{"compound": "orthorhombic BaMgC₄", "space_group": "Cmmm, #65", "method": "r2SCAN", "calculated smallest direct gap [eV]": 2.656}
{"compound": "trigonal In₅AlP₄As₂", "space_group": "P3m1, #156", "system": "(0001) plane strained biaxially by +0.8%", "method": "HSE06", "calculated smallest direct gap [eV]": 1.228, "energy relative to the unstrained cell [meV/atom]": 1.491, "mean in-plane stress, positive in tension [GPa]": 1.153}
{"compound": "cubic NaAg₃SiSe₄", "space_group": "P4̄3m, #215", "method": "WC", "calculated smallest direct gap [eV]": 0.708}
{"compound": "monoclinic zirconium triselenide", "space_group": "P2₁/m, #11", "system": "(001) plane strained biaxially by +1.5%", "method": "HSE03+SOC", "calculated smallest direct gap [eV]": 1.260}